Computed values

Within r2SCAN+rVV10, Ca(SCN)2·2H2O (Pnma) is found to have an energy separation ΔE to the next valence band of 0.00 eV.
Na2Rh2SnO6 (C2/m) was studied in DFT-r2SCAN, where its energy separation ΔE to the next valence band equals 0.09 eV.
Within r2SCAN+rVV10, Rb4At3Br (Cmmm) is found to have an energy separation ΔE to the next valence band of 0.00 eV.
Al4B6O15 (R3) was studied in DFT-r2SCAN, where its energy separation ΔE to the next valence band equals 0.31 eV.